* NaCaSiO3(OH) (space group P21): r2SCAN shifted to the HSE06 gap refractive index extrapolated to infinite wavelength 1.60, electronic dielectric constant 2.56, real refractive index (589 nm) 1.61, long-wavelength birefringence 0.039, birefringence at 589 nm 0.040, Abbe number 66
* Fr2AgBi (space group Cmcm): r2SCAN+rVV10 shifted to the HSE06 gap refractive index extrapolated to infinite wavelength 2.85, electronic dielectric constant 8.14, real refractive index (589 nm) 3.88, long-wavelength birefringence 0.350, birefringence at 589 nm 0.865, photon energy hν at the 1 per micron onset of direct absorption 1.60 eV
* Cs2CoRhS4 (space group Fddd): r2SCAN+rVV10 shifted to the HSE06 gap refractive index extrapolated to infinite wavelength 2.90, electronic dielectric constant 8.43, real refractive index (589 nm) 2.33, long-wavelength birefringence 1.189, birefringence at 589 nm 0.794, photon energy hν at the 1 per micron onset of direct absorption 1.18 eV
* Ba3ZrF10 (space group Cmcm): r2SCAN shifted to the HSE06 gap refractive index extrapolated to infinite wavelength 1.55, electronic dielectric constant 2.40, real refractive index (589 nm) 1.56, long-wavelength birefringence 0.020, birefringence at 589 nm 0.021, Abbe number 91